Simulation summary

formula, symmetry, lab value, theory, remark, bulk modulus [GPa]
TiNbCSi, "Pmm2, No. 25", -, PET-MAD-S 1.6 (machine-learned potential), -, 162
Ag2InGaO4, "Pnnm, No. 58", -, PBEsol, -, 138
Mg3InN, "Pm-3m, No. 221", -, r2SCAN, -, 78
dimanganese phosphide, "P4/nmm, No. 129", -, HSE06, not the ground state; doubtful, 71
Sr3GaO, "Pm-3m, No. 221", -, SevenNet-l3i5 (machine-learned potential), -, 34
Ta3W2Mo, "P3m1, No. 156", -, EAM (force field), -, 238
NbHf2SiC4, P3m1, -, PBEsol, -, 174
KLiCdS2, "I-4m2, No. 119", -, PET-MAD-S 1.6 (machine-learned potential), -, 27
RbY2TlTe4, "P-6m2, No. 187", -, PET-OMat-S (machine-learned potential), -, 28
In3Ga3Sb2As4, Cm, -, PBEsol, -, 55
Na2LiTaS4, "P-42m, No. 111", -, PET-OMat-S+D3(BJ) (machine-learned potential), -, 11
Sc4RuIr3, "Im-3m, No. 229", -, PBEsol, -, 179
Ba3La, "P-6m2, No. 187", -, HSE06, -, 11
Cd2B, "P-3m1, No. 164", -, PET-OMat-S (machine-learned potential), -, 70
aluminum phosphide, "P42/mnm, No. 136", AlP (F-43m): bulk modulus = 95 GPa, PBEsol, -, 79
BeMgGe2As4, "I-42m, No. 121", -, PET-OMat-S (machine-learned potential), -, 58
CoNi5, P-6m2, -, PBEsol, -, 231
LiPd2Au9, "P-3m1, No. 164", -, PBEsol, -, 162
CaFeMnP2, "I-4m2, No. 119", -, r2SCAN, -, 93
Ta5NbRu2, "I4/mmm, No. 139", -, PBEsol, -, 240
CGeSi4, Imm2, -, PET-OMAD-S (machine-learned potential), -, 109
CsRbK2Au2P2, Pm, -, PET-OMat-S (machine-learned potential), -, 16
MnCo2In, "Fm-3m, No. 225", -, HSE06, doubtful, 89
Ga2TaNbO8, "P2, No. 3", -, HSEsol+SOC, -, 232